anatase HfO2 [I41/amd]
functional: r²SCAN+D3(BJ)
formation energy: -3.78 eV per atom
experiment: HfO2 (phase not stated): formation enthalpy -1113 kJ/mol, or -3.845 eV/atom (298 K)

Cd2Bi [No. 194], at 6 GPa
functional: DFT (PBEsol)
volume: 23.1 Å³ per atom

M'-type lutetium tantalate
functional: LAK
hole mass (harmonic mean over directions): 2.051 m_e

ZnSiN2 [P3m1], at 6 GPa
functional: PET-OMAD-S (machine-learned potential)
lowest optical phonon at the zone centre (negative if imaginary): 171.6 cm⁻¹

WC-type niobium mononitride
functional: PBE+rVV10L
density of states within about 0.2 eV of the Fermi level: 0.113 states/eV per atom

CuNi3Al4 [No. 123]
functional: DFT (PBEsol)
formation energy: -0.58 eV per atom

NbWO4 [No. 65]
functional: LAK
remark: doubtful: it includes the strain energy of another functional's geometry
formation energy: -2.42 eV per atom

hollandite RbRu4O8, +2.4% equibiaxial strain in (001)
functional: DFT (PBEsol)
volume: 12.2 Å³ per atom

Ga7P6As [No. 160]
functional: DFT-LDA
lowest optical phonon at the zone centre (negative if imaginary): 44.46 cm⁻¹

ordered In0.5Al0.5N [No. 156]
functional: HSE06@PBE
theoretical smallest direct gap: 1.687 eV
experiment: In0.5Al0.5N (alloy, wurtzite, P63mc): optical gap 2.56 eV (film, sputtered on sapphire, degenerate n-type 10^20-10^21 cm-3, Burstein-Moss shifted)

CsCl-type TlY [No. 221]
functional: DFT (PBE)
theoretical band gap: 0.00 eV

Al3AsSb2 [No. 44]
functional: PET-MAD-S 1.6 (machine-learned potential)
remark: without LO-TO splitting
highest zone-center phonon: 337 cm⁻¹